Simulation summary

Compound, Space group, System, lab value, Functional, Result
KAgBr2, P-3m1, "+1.5% biaxial strain in the (0001) plane, other dimensions held", -, GGA-PBEsol, computed min. direct gap 2.178 eV
tetragonal VO2, I4/mmm, -, -, r2SCAN meta-GGA, average DOS within approximately ±0.4 eV of the Fermi level 0.317 states/eV per atom; electron spin polarization in an energy window around E_F 97.72 %; largest atomic spin magnetic moment 1.048 μB
cubic CuGaSi, F-43m, -, -, GGA-PBE, cell volume per atom 16.6 Å³/atom
SnGeSb4Te8, -, "sheet, +2% uniaxial strain along a shortest lattice vector", -, HSE03, ionization potential (IP) 5.04 eV
monoclinic La2TaSbO8, Cm, +2% biaxial strain in the (010) plane, -, HSE06+D3(BJ), computed band-gap energy 4.71 eV
rhombohedral CoFe, R-3m, -, CoFe (Pm-3m): saturation moment per atom 2.4 μB (nearly complete atomic order), revPBE, net magnetization 2.06 Bohr magnetons per atom
tetragonal AlInAs2, P4/mmm, -, -, GGA-PBE, ΔE_f 0.08 eV per atom
MgO, Fm-3m, -2.4% biaxial strain in the (111) plane, "unstrained MgO (magnesia, Fm-3m): band gap 7.8 eV", RPBE, computed band-gap energy 4.41 eV
tetragonal GeSiO4, I4_1/amd, on the lattice of HfSiO4, -, r2SCAN meta-GGA, orientationally averaged effective hole mass (harmonic average) 2.280 m0
trigonal SiC, P3m1, -, "SiC (α (hexagonal), P63mc): density 3.217 g/cm³", GGA-PBE, volumetric mass density 3.156 g/cm³; average distance from each atom to its closest neighbor 1.898 Å; lattice parameter a 3.099 Å; lattice parameter c 12.68 Å; closest interatomic contact involving silicon 1.897 Å
tetragonal MoWO5, I4mm, -, -, WC, cell volume per atom 17.6 Å³/atom
tetragonal Ca2HfSnO6, P4/mmm, -, -, SevenNet-0+D3(BJ) (machine-learned potential), ΔE_f -2.81 eV per atom